Calculated properties

Compound & Space group & Case & Method & Remark & Ionisation energy [eV] \\
\hline
ZrGe$_7$O$_{16}$ & Immm, no. 71 & (010) facet & r2SCAN & - & 8.03 \\
cubic pyrochlore terbium pyrogermanate & - & (211) facet & r2SCAN & 4f levels left out & 5.78 \\
K3AlO3 & C2/m & (11-1) surface & r2SCAN & - & 3.11 \\
Mn2Sc2O7 & Fd-3m & (211) surface & r2SCAN & - & 5.78 \\
AlKTe$_2$ & I$\bar{4}$2d, no. 122 & (110) facet & r2SCAN+rVV10 & - & 5.20 \\
VZnBiCaO$_6$ & Pnma, no. 62 & (100) facet & r2SCAN & - & 7.38 \\
uranyl selenite & C2/c, no. 15 & (100) facet & r2SCAN+D4 & - & 8.72 \\
Ca3(PO4)2 & P21/c & (111) surface & r2SCAN & - & 5.12 \\